Calculated properties

[r2SCAN] TiZn3 [P63/mmc], (0001) surface, 10.7 Å film: work function φ = 4.0 eV
[HISS] RhPd4Zn5 intermetallic [P4/mmm, #123], (101) surface plane, 11.9 Å thick film: work function φ = 4.2 eV
[r2SCAN] La4YGa5 intermetallic [P4/mmm, #123], (101) surface plane, 3.6 Å thick film: work function φ = 3.0 eV
[mBEEF] MgPtIn intermetallic [F-43m, #216], (110) surface plane, 13.4 Å thick film: work function φ = 4.1 eV
[r2SCAN] W4Mn intermetallic [I4/m, #87], (100) surface plane, 6.9 Å thick film: work function φ = 4.2 eV
[rev-vdW-DF2] LaPdZn2Si (lanthanum palladium zinc silicide) [Imm2, #44], (100) surface plane, 8.5 Å thick film: work function φ = 3.7 eV
[PBEsol] BaIr2Sn2 intermetallic, (010)-oriented film, around 12 Å in thickness, indices relative to the ordered structure's axes, outermost Sn exchanged for Pb: work function φ = 3.8 eV
[PBEsol] AgIn4 intermetallic [I4/m, #87], (001) surface plane, 7.3 Å thick film (remark: doubtful: the cell's symmetry or starting geometry may have kept it from a lower structure): work function φ = 4.1 eV
[BLYP] La2PdZn intermetallic [P21/m, #11], (110) surface plane, 10.6 Å thick film: work function φ = 3.5 eV
[HSE06] CoPt2Ni [R-3m], (11-20) surface, 4.0 Å film (remark: doubtful): work function φ = 4.5 eV
[LDA] Pd5Se [C2/m], (010) surface, 10.8 Å film: work function φ = 5.3 eV
[r2SCAN] Ru4Ni [Immm], (010) surface, 3.7 Å film: work function φ = 4.8 eV
[BLYP] ZrVSb (zirconium vanadium antimonide) [I4/mmm, #139], (100) surface plane, 8.0 Å thick film: work function φ = 3.5 eV
[PBEsol] Ag7In3 intermetallic [C2/m, #12], (100) surface plane, 14.6 Å thick film: work function φ = 4.2 eV
[PBEsol] VFeSb (vanadium iron antimonide) [P63/mmc, #194], (11-20) surface plane, 4.3 Å thick film (remark: doubtful): work function φ = 4.3 eV
[r2SCAN+rVV10] YbNi4As2 (ytterbium nickel arsenide) [P42/mnm, #136], (001) surface plane, 5.5 Å thick film: work function φ = 4.1 eV
[r2SCAN] Ba5Ca intermetallic [P-62m, #189], (10-10) surface plane, 19.1 Å thick film (remark: doubtful: the cells may differ in a second way, such as a distortion that only some of them made, so their differences needn't come from the stated change): work function φ = 2.3 eV
[PBEsol] Hf6In2N (hafnium indium nitride) [P-3m1, #164], (0001) surface plane, 5.1 Å thick film: work function φ = 4.3 eV
[BLYP] LaV6Sn6 intermetallic [P6/mmm, #191], (10-11) surface plane, 4.2 Å thick film: work function φ = 3.8 eV
[HSE06] MgPtAs (magnesium platinum arsenide) [F-43m, #216], (110) surface plane, 6.4 Å thick film: work function φ = 4.3 eV
[optB88-vdW] YFe2Ge2 [I4/mmm], (100) surface, 7.9 Å film: work function φ = 4.1 eV
[PBEsol] YCuSi (yttrium copper silicide) [P-6m2, #187], (11-20) surface plane, 4.1 Å thick film: work function φ = 3.6 eV
[BEEF-vdW] V5GaAl2 [I4/mmm], (100) surface, 9.1 Å film: work function φ = 4.6 eV
[HSE12] Mg3Ag2Ga9 intermetallic [C2/m, #12], (010) surface plane, 9.6 Å thick film: work function φ = 4.3 eV